{"compound": "LaRhGa3", "space_group": "I4mm", "method": "PET-OMat-S (machine-learned potential)", "cell volume per atom [Å^3/atom]": 20.2}